First-principles data

## an SnS-type monolayer of SnGeTe2 (Ge and Te above, Sn and Te below), relaxed from a polar start
r²SCAN+rVV10 results
remark: not checked against measurements
effective charge per metal atom averaged over the polar displacement: 6.0 e

## SnS-type monolayer of PbGeS₂ (Ge and S above, Pb and S below), relaxed from a polar initial structure
PBEsol results
remark: not checked against measurements
effective charge per metal atom averaged over the polar displacement: 4.4 e